DFT results

1. Nb3AsP2 [Imm2], +1% uniaxial strain along [100]: PBE lattice constant a 3.419 Å, lattice constant b 3.374 Å, lattice constant c 34.53 Å, density 6.928 g/cm³, mean distance to the nearest neighbour 2.562 Å, shortest distance from Nb to its first shell of neighbours 2.532 Å
2. Li5PS4Cl2 [Amm2], -1.5% uniaxial strain along [010]: r2SCAN lattice constant a 7.187 Å, lattice constant b 10.21 Å, lattice constant c 5.980 Å, density 2.005 g/cm³, mean distance to the nearest neighbour 2.218 Å, shortest distance from Li to its first shell of neighbours 2.300 Å